compound, symmetry, theory, C44 [GPa], C55 [GPa], C66 [GPa]
Ba2CuF6, Cmce, r²SCAN, 35.7, 18.5, 29.4